- I5 K1 Na4 [Immm]: DD-RSH-CAM calculated direct gap E_g,dir 5.990 eV
- CdPSe3 [R-3]: DD-r2SCANH calculated direct gap E_g,dir 2.784 eV